First-principles data

triclinic CeHfV2O6 (P1, no. 1); r2SCAN+U; E above hull 73 meV atom⁻¹; D_calc 7.00 g/cm^3
tetragonal Pr4Si2O7Se3 (I41/amd, no. 141); DFT-r2SCAN; m* of holes parallel to the (001) plane 1.4 mₑ; c-axis hole mass m_h,c 0.97 mₑ
tetragonal ScMgZr (P4/nmm, no. 129); DFT-r2SCAN; imaginary part of the dielectric constant due to interband transitions at 0.5 eV 44; imaginary part of the dielectric constant due to interband transitions at 0.75 eV 56; imaginary part of the dielectric constant due to interband transitions at 1 eV 44; imaginary part of the dielectric constant due to interband transitions at 1.25 eV 36; imaginary part of the dielectric constant due to interband transitions at 1.5 eV 31; imaginary part of the dielectric constant due to interband transitions at 2 eV 22
SmNiSi3 (Cmmm); DFT-r2SCAN; formation energy per atom -0.70 eV/atom
monoclinic Na3Mg2SbS6 (C2/m, no. 12); DFT-r2SCAN; electron density-of-states effective mass 1.8 mₑ; effective density of states for electrons at T = 300 K 5.9e+19 per cm³; CB1–CB2 separation 2.83 eV; hole effective mass 1.3 mₑ; m_dh* 5.9 mₑ; valence band effective density of states N_v at 300 K 3.6e+20 per cm³
YSc2RhAl3Si2 (Amm2); DFT-r2SCAN; nearest-neighbour Rh–Al distance 2.54 Å; nearest-neighbour Al–Si distance 2.55 Å; nearest-neighbour Sc–Rh distance 2.75 Å; nearest-neighbour Y–Rh distance 2.88 Å
monoclinic CsLaPdO3 (C2/m, no. 12); r2SCAN+SOC; magnitude of the valence-band spin splitting 0.00 meV; spin-splitting parameter α of the valence band 0.00 eV Å; spin-orbit-induced spin splitting in the conduction band 0.00 meV; conduction-band spin-splitting coefficient α 0.00 eV Å
Ti2Cr4Si5 (Ibam); DFT-r2SCAN; elastic constant C44 127 GPa; elastic constant C55 113 GPa; elastic constant C66 137 GPa